Calculated properties

vdW-DF2 run on Ti₃O [R3̄c, #167] finished: D(E) averaged from about 0.2 eV below to about 0.2 eV above E_F = 0.689 states/eV per atom
WC run on Pd₃Sn₂S₂ [R3̄m, #166] finished: D(E) averaged from about 0.2 eV below to about 0.2 eV above E_F = 0.432 states/eV per atom